DFT results

Q: What does r2SCAN+rVV10 give for a (123̄2) slab of intermetallic Ba₈Pt₃Bi₃ (R3)?
A: The surface energy is 0.58 J/m².